Computed values

The complex formed by a hydrogen interstitial and an oxygen vacancy defect in ordered Hf0.5Zr0.5O2 in Pc, no. 7 (O site, 1 Hf + 2 Zr neighbours at a mean 2.11 Å, net moment 0 μB at charge +1 and 1 μB at charge 0) was studied in r²SCAN (remark: one charge is never the lowest (negative U); this method missed its lab check), where its E(+/0) - E_VBM equals 4.15 eV and its E_CBM - E(+/0) equals 0.32 eV.
An oxygen-on-nitrogen antisite defect in sinoite (Si2N2O) (N↑ − N↓ equivalent to 1 μB at q = 0 and 0 μB at q = -1, higher-lying local minimum at q = -1) was studied in HISS (remark: one charge is never the lowest (negative U); this method missed its lab check), where its E(0/-) - E_VBM equals 5.15 eV and its E_CBM - E(0/-) equals 2.28 eV.
Within DD-r2SCAN, the complex formed by a hydrogen interstitial and yttrium on the hafnium site in m-HfO2 (energetically preferred configuration in each charge state) (remark: the pair may not be bound; not checked against measurements) is found to have an E(0/2-) - E_VBM of 4.76 eV, a shift per unit pressure of the (0/-2) defect level measured from the valence band edge, ET − EV of 16 meV/GPa and a pressure derivative of the (0/-2) level depth below the conduction-band minimum of -8 meV/GPa.
Within HISS, manganese on the boron site in c-BN (N↑ − N↓ equivalent to 3 μB at q = +1 and 4 μB at q = 0, higher-lying local minimum at q = +1) (remark: this method missed its lab check) is found to have an E(+/0) - E_VBM of 1.71 eV and an E_CBM - E(+/0) of 4.95 eV.
Within HSE06, F on C's site next to Si on C's site in 4H-SiC in P63mc (in its lowest form at each charge) (remark: not checked against measurements) is found to have an E(3+/+) - E_VBM of 0.49 eV, a shift per unit pressure of the (+3/+1) defect level measured from the valence band edge, ET − EV of -7 meV/GPa and a pressure derivative of the (+3/+1) level depth below the conduction-band minimum of 9 meV/GPa.
Fluorine on the sulfur site in ordered ZnSe0.25S0.75 in P-43m, no. 215 (alloy with ordered site occupancies) was studied in G₀W₀@r2SCAN + r2SCAN relaxation energies (remark: the host's gap may be too narrow; not converged with the cell's size; not checked against measurements), where its E(+/-) - E_VBM equals 2.56 eV.
Strontium on the beryllium site in wurtzite BeO in P6_3mc, no. 186 was studied in HSE06 (remark: the carriers may be the host's own; the host's gap may be too narrow), where its E(+/0) - E_VBM equals 0.57 eV, its E_CBM - E(+/0) equals 8.99 eV, its E(0/2-) - E_VBM equals 8.88 eV and its E_CBM - E(0/2-) equals 0.68 eV.
Within HISS, the complex formed by a zinc vacancy defect and aluminum on the gallium site in ZnGaInO4 in P2/m, no. 10 (ordered-cation model, N↑ − N↓ equivalent to 1 μB at q = -1 and 0 μB at q = -2) (remark: one charge is never the lowest (negative U); this method missed its lab check) is found to have an E(-/2-) - E_VBM of 1.70 eV and an E_CBM - E(-/2-) of 2.34 eV.
The complex formed by a substitutional platinum atom and a substitutional arsenic atom in diamond cubic Si in Fd-3m, no. 227 (spin magnetic moments of 0 and 1 μB in charge states +1 and 0, respectively) was studied in HSE06, where its E(+/0) - E_VBM equals 0.59 eV and its E_CBM - E(+/0) equals 0.55 eV.
Cd on Ge's site in alpha-quartz GeO2 in P3121 was studied in r2SCAN with HSE06 band edges + a polaron self-interaction correction (remark: the host's gap may be too narrow; the carriers probably lie mostly on the host's atoms), where its E(-/2-) - E_VBM equals 3.50 eV and its E_CBM - E(-/2-) equals 1.99 eV.
Within r²SCAN, the complex formed by an arsenic vacancy defect and oxygen on the arsenic site in zinc-blende GaAs in F-43m, no. 216 (N↑ − N↓ equivalent to 0 μB at q = +2 and 1 μB at q = +1, higher-lying local minimum at q = +2) (remark: one charge is never the lowest (negative U); this method missed its lab check) is found to have an E(2+/+) - E_VBM of 0.16 eV and an E_CBM - E(2+/+) of 0.79 eV.
Within DD-RSH-CAM, interstitial Pt in GaAl7N8 in Cm (an ordered alloy) (remark: a lower state may be missing; not converged with the cell's size; spin-orbit coupling matters here, and is left out; less sure for a partly filled d or f shell; a charge may not be stable; this method missed its lab check) is found to have an E(0/-) - E_VBM of 5.28 eV and an E_CBM - E(0/-) of 0.71 eV.
Lanthanum on the carbon site in Si2CN4 in Aea2, no. 41 was studied in G₀W₀@r2SCAN + r2SCAN relaxation energies (remark: less sure for a partly filled d or f shell; an unsure finite-size correction; a charge may not be stable; the host's gap may be too narrow; not converged with the cell's size; not checked against measurements), where its E(2+/+) - E_VBM equals 2.37 eV.
Iridium on the indium site in ordered In0.25Al0.75P in P-43m, no. 215 (alloy with ordered site occupancies) was studied in G₀W₀@r2SCAN + r2SCAN relaxation energies (remark: spin-orbit coupling matters here, and is left out; less sure for a partly filled d or f shell; the host's gap may be too narrow; not converged with the cell's size; not checked against measurements), where its E(2+/+) - E_VBM equals 0.46 eV.
K on Ba's site in rhombohedral BaTiO3 in R3m was studied in HSE06 (remark: the host's gap is unsure; not checked against measurements), where its E(+/-) - E_VBM equals 0.73 eV and its E_CBM - E(+/-) equals 3.43 eV.
Within r²SCAN, mercury on the magnesium site in MgO in Fm-3m, no. 225 (spin magnetic moments of 2 and 1 μB in charge states +2 and +1, respectively) (remark: one charge would lose its carrier to a band; this method missed its lab check) is found to have an E(2+/+) - E_VBM of -0.04 eV and an E_CBM - E(2+/+) of 5.74 eV.
Phosphorus on the zinc site in ordered Mg0.25Zn0.75Se in P-43m, no. 215 (alloy with ordered site occupancies) was studied in DD-RSH-CAM (remark: a charge may not be stable), where its E(3+/2+) - E_VBM equals 0.82 eV, its E_CBM - E(3+/2+) equals 2.55 eV, its E(2+/+) - E_VBM equals 0.94 eV, its E_CBM - E(2+/+) equals 2.43 eV, its E(-/2-) - E_VBM equals 3.18 eV and its E_CBM - E(-/2-) equals 0.20 eV.
The complex formed by a substitutional carbon atom and a substitutional bismuth atom in diamond-cubic Ge (spin magnetic moments of 1 and 0 μB in charge states 0 and -1, respectively) was studied in HSE06, where its E(0/-) - E_VBM equals 0.67 eV and its E_CBM - E(0/-) equals 0.12 eV.
Within G₀W₀@r2SCAN + r2SCAN+rVV10 relaxation energies, vanadium on the antimony site in antimonselite (Sb2Se3) (Wyckoff position 4c, coordinated by 5 Se at an average distance of 2.84 Å) (remark: less sure for a partly filled d or f shell; a charge may not be stable; not converged with the cell's size; not checked against measurements) is found to have an E(2+/+) - E_VBM of 0.47 eV.
Rhodium on the indium site in bixbyite In2O3 in Ia-3, no. 206 (at the In site with 6 O neighbors (average distance 2.18 Å), spin moment 1 μB in the +1 charge state and 0 μB in the 0 charge state) was studied in HSE06, where its E(+/0) - E_VBM equals 1.40 eV and its E_CBM - E(+/0) equals 1.21 eV.
Within dielectric-dependent range-separated hybrid r2SCAN, scandium atom replacing sulfur in a free-standing 2H-WS2 monolayer (remark: such values missed their lab check) is found to have an E(+/0) - E_VBM of 0.79 eV, an E_CBM - E(+/0) of 2.13 eV, a (+1/0) charge transition level relative to the vacuum level of -5.64 eV, an E(0/-) - E_VBM of 2.06 eV, an E_CBM - E(0/-) of 0.87 eV and a (0/-1) charge transition level relative to the vacuum level of -4.37 eV.
Within HISS, silicon on the aluminum site in sapphire (Al2O3) (spin magnetic moments of 1 and 0 μB in charge states -2 and -3, respectively) (remark: this method missed its lab check) is found to have an E(2-/3-) - E_VBM of 8.49 eV and an E_CBM - E(2-/3-) of 0.95 eV.
Interstitial Co in Dy2O3 in Ia-3 was studied in r2SCAN with HSE06 band edges (remark: a lower state may be missing; less sure for a partly filled d or f shell; a charge may not be stable; an unsure finite-size correction; the carriers may be the host's own; the host's gap may be too narrow), where its E(4+/3+) - E_VBM equals 0.28 eV and its E_CBM - E(4+/3+) equals 5.17 eV.
Within HISS, arsenic on the oxygen site in monoclinic ZrO2 in P2_1/c, no. 14 (on O bonded to 3 Zr at 2.09 Å on average, magnetization 0 μB per cell at charge +3 and 1 μB per cell at charge +2, not the lowest-energy form at charge +3) (remark: it has rearranged away from the named sites; one charge is never the lowest (negative U); this method missed its lab check) is found to have an E(3+/2+) - E_VBM of 3.50 eV and an E_CBM - E(3+/2+) of 2.64 eV.